Calculated properties

crystal	space group	case	method	remark	result
orthorhombic Sc4Ga3Si	Pmm2	substitutional Ge on the Si site (Ge_Si), site fraction 1/4	r²SCAN+SOC	-	electronic density of states near the Fermi level (within about 0.4 eV) 0.667 states/eV per atom
orthorhombic Hf3TaSiC	Aem2	-	HISS	-	electronic density of states near the Fermi level (within about 0.4 eV) 0.292 states/eV per atom
Fe3Ge	Fm-3m	Ta substituting for Fe (next to 4 Fe and 4 Ge), 1 in 24	DFT (r2SCAN)	-	electronic density of states near the Fermi level (within about 0.4 eV) 0.690 states/eV per atom; near-EF spin polarization -46.58 %; total spin moment per cell 54.22 μ_B; largest single-site spin moment (m_max) 2.817 μ_B
monoclinic CaNi4Au8	C2/m	substitutional Pt on the Au site (Pt_Au) (14-fold site), site fraction 1/16	r²SCAN+SOC	-	electronic density of states near the Fermi level (within about 0.4 eV) 0.780 states/eV per atom
rhombohedral Co3CuS8	R-3	substitutional Sn on the Co site (Sn_Co), site fraction 1/6	DFT (r2SCAN)	-	electronic density of states near the Fermi level (within about 0.4 eV) 0.359 states/eV per atom; near-EF spin polarization 47.90 %; total spin moment per cell 5.139 μ_B; largest single-site spin moment (m_max) 1.323 μ_B
Ta4TiC5	R-3m	V substituting for Ta (site 2 of 2), 1 in 16	DFT-PBEsol	-	electronic density of states near the Fermi level (within about 0.4 eV) 0.321 states/eV per atom
Sr4CaAl9	R-3m	Ga substituting for Al (site 1 of 3), 3.7% Ga	hybrid DFT (HSE06)	-	electronic density of states near the Fermi level (within about 0.4 eV) 0.363 states/eV per atom
HfTaN2	P-3m1	-	SOGGA	-	electronic density of states near the Fermi level (within about 0.4 eV) 0.407 states/eV per atom
orthorhombic Ti5Ru6Sb	Immm	neutral Ru vacancy (V_Ru) (next to 6 Ru, 2 Sb and 6 Ti), 24-atom supercell	r²SCAN+SOC	doubtful: the average over energy may be far from the value at the Fermi level itself, and can even change the other way	electronic density of states near the Fermi level (within about 0.4 eV) 0.231 states/eV per atom
cubic AuIn2	Fm-3m	substitutional Ag on the In site (Ag_In), 6.25% Ag doping	MVS	-	electronic density of states near the Fermi level (within about 0.4 eV) 0.312 states/eV per atom
tetragonal YPdBC	P4/nmm	neutral Pd antisite on the Y site (Pd_Y), 32-atom supercell	DFT (LDA)	-	electronic density of states near the Fermi level (within about 0.4 eV) 0.249 states/eV per atom
tetragonal Sr2Mg2SiGe	P4mm	-	hybrid DFT (HSE06)	-	electronic density of states near the Fermi level (within about 0.4 eV) 0.058 states/eV per atom
cubic YbRh2	Fd-3m	neutral Yb vacancy (V_Yb), 24-atom supercell	hybrid DFT (HSE06)	-	electronic density of states near the Fermi level (within about 0.4 eV) 0.871 states/eV per atom; near-EF spin polarization -1.04 %; largest single-site spin moment (m_max) 0.983 μ_B
orthorhombic La2Cu3Ga	Fmmm	substitutional Pd on the Cu site (Pd_Cu) (site 2 of 2), 8.33% Pd doping	r²SCAN+D3(BJ)-ATM	-	electronic density of states near the Fermi level (within about 0.4 eV) 0.739 states/eV per atom
tetragonal LaScSn6	P4/mmm	neutral Sc antisite on the Sn site (Sc_Sn) (next to 4 Sc and 8 Sn), 32-atom supercell	SG4	-	electronic density of states near the Fermi level (within about 0.4 eV) 0.594 states/eV per atom
orthorhombic Au2Ag7InSn2	Amm2	neutral Ag antisite on the Au site (Ag_Au), 36-atom supercell	TPSS	-	electronic density of states near the Fermi level (within about 0.4 eV) 0.308 states/eV per atom